C18H19I2FeN6O3S2 [Cc]
functional: RS-DDH
largest spin moment on one atom: 4.012 μB

BaPbZn2O2S2 [P3m1]
functional: r2SCAN+rVV10
electron effective mass: 0.29 electron masses